Simulation summary

crystal  space group  case  theory  remark  result
HfPt2Se6  C2/m  -  HSE06+D3(BJ)  -  strong-absorption onset (α = 10 μm⁻¹) 1.862 eV; reflectivity R(λ = 589 nm) 42.43 %; refractive index at 589 nm 4.377; refractive index at 193 nm 2.118; optical extinction coefficient at a wavelength of 193 nm 1.492
Hg4Mg3Se7  R3m, #160  -  PET-MAD-S 1.6 (machine-learned potential)  -  bulk modulus B 47 GPa
Al5Lu4Sc  P4/mmm, #123  -  PET-OMat-S (machine-learned potential)  -  VRH shear modulus G 31.38 GPa; Young's modulus (Voigt–Reuss–Hill average) 81.75 GPa; C11 80.19 GPa; C12 64.47 GPa; C13 64.95 GPa; C33 73.79 GPa
Ag2Ta6TiV3  I4mm, #107  -  DFT (PBEsol)  -  electronic DOS in a window of about ±0.4 eV centered on the Fermi energy 1.151 states/eV per atom
ordered InSb0.2As0.8  I4/mmm, #139  -  DFT-LDA  -  calculated band gap E_g 0.00 eV
CoLu  R-3m, #166  -  PET-OMat-S (machine-learned potential)  -  total-energy difference E − E_Cmcm 411.6 meV per atom
I4Li2Mg  Cmmm, #65  -  DFT (PBEsol)  -  volume per atom 29.5 Å3/atom
InNiSb  F-43m, #216  -  MS2  -  heat of formation -0.20 eV per atom
Al4CuNiRh2  Amm2, #38  at 5 GPa  r2SCAN meta-GGA  -  first-shell Cu bond distance (max.) 3.165 angstrom; volume change -2.555 %
FePt3Cd2  P4/mmm  -  HSE06 hybrid DFT  -  electronic DOS in a window of about ±0.2 eV centered on the Fermi energy 0.262 states/eV per atom; spin polarization near the Fermi level -26.83 %; VRH shear modulus G 56.03 GPa; Young's modulus (Voigt–Reuss–Hill average) 150.9 GPa; C11 237.9 GPa; C12 108.2 GPa
SrGe3Te4  Pm  -  SCAN0  -  calculated band gap E_g 1.62 eV
Cs2CaCu2S4  C2/m  -  HSE06 hybrid DFT  -  lowest optical phonon frequency at Γ (imaginary shown as negative) 46.59 cm⁻¹
BrCl2IMn2  R3m, #160  -  r2SCAN+rVV10  -  magnetization M 1.67 μB per atom
NiSnBiSb  Pm  -  HSE06 hybrid DFT  -  calculated band gap E_g 0.00 eV
nickel  Im-3m, #229  -  MEAM (force field)  -  E − E_fcc 160.7 meV per atom
Cu2F8NiSr  P2/m, #10  -  r2SCAN meta-GGA  not the ground state  maximum site-projected spin moment 1.800 μB